DFT results

rev-vdW-DF2 gives Al(C2H5)2 adsorbed on the Al/Co-terminated CoAl(110) surface a shortest Al–Co bond length between adsorbate and surface of 2.31 Å, a shortest Al_ads–Al_surf distance of 2.80 Å, a shortest C–Co bond length between adsorbate and surface of 2.19 Å, a r_max(Al–C), adsorbate-internal bonds of 2.22 Å and a maximum C-C bond length within the adsorbate of 1.54 Å.